According to GGA-PBE, CoFe$_{3}$ (P4/mmm, No. 123) has a density of states within about 0.2 eV of the Fermi level of 0.645 states/eV per atom, a mean Fermi velocity of 3.026 10⁵ m/s, a spin polarisation near the Fermi level of 8.23 % and a largest spin moment on one atom of 2.579 μB.
According to WC, VHfCN (R3m, No. 160) (biaxially strained by -1.5% in the (0001) plane, cell otherwise fixed) has a density of states within about 0.2 eV of the Fermi level of 0.405 states/eV per atom, a mean Fermi velocity of 4.323 10⁵ m/s, an energy relative to the unstrained cell of 9.509 meV/atom and a mean in-plane stress, positive in tension of -10.62 GPa.